DFT (r2SCAN) run on Rb₂PtTeO₅ (space group Cmcm) finished: formation energy = -1.29 eV per atom
DFT (r2SCAN) run on LiSiB₆ (space group Imma), (110)-oriented surface (remark: may be polar) finished: surface energy σ = 2.26 J/m2
DFT (r2SCAN) run on PbGaF7 (space group Imma) finished: formation energy = -2.40 eV per atom
r²SCAN+rVV10 run on Mg₃HgSe₃S (space group R3m) finished: volume per atom = 25.8 A^3/atom